[hybrid DFT (HSE06)] KRhSe2 (R-3m): computed Eg^dir = 1.954 eV
[r2SCAN+SOC] cubic Zn₄OTe₃ (P4̄3m), +3% biaxial strain in the (001) plane: volume per atom = 24.0 A^3/atom
[DFT (PBEsol)] orthorhombic Zn₂MgGe₃ (Cmmm): lowest optical phonon frequency at Γ (imaginary shown as negative) = 40.15 1/cm
[DFT (r2SCAN)] orthorhombic In₄NAs₃ (Amm2) (remark: without LO-TO splitting): highest optical phonon frequency at Γ = 439 1/cm
[PET-OMat-S (machine-learned potential)] tetragonal AgPd₅Si (P4/mmm) (remark: without LO-TO splitting): highest optical phonon frequency at Γ = 325 1/cm
[TPSS] tetragonal AuMoHf₂ (P4/mmm): volume per atom = 18.6 A^3/atom
[SG4] Ta3W2Mo (P4/mmm): electronic density of states near the Fermi level (within about 0.2 eV) = 0.716 states/eV per atom
[DFT (r2SCAN)] K4H2ClBr (P2/m), at 4 GPa: volume per atom = 23.6 A^3/atom
[DFT (PBEsol)] rhombohedral Al₂In₃P₂Sb₃ (R3m), +1.5% uniaxial strain along [1-100]: lowest optical phonon frequency at Γ (imaginary shown as negative) = 25.58 1/cm
[r2SCAN+rVV10] orthorhombic Al₃InP₃Sb (Pmm2), +3% biaxial strain in the (001) plane: E_strain = 13.88 meV per atom, average in-plane normal stress (+ tensile, − compressive) = 3.062 GPa
[LAK] cubic Ir₃Cr (Pm3̄m), +1.5% biaxial strain in the (110) plane, other dimensions held: magnetic moment = 0.33 Bohr magnetons per atom
[DFT (PBEsol)] Ba3GaN3 (P63/m) (remark: without LO-TO splitting): highest optical phonon frequency at Γ = 565 1/cm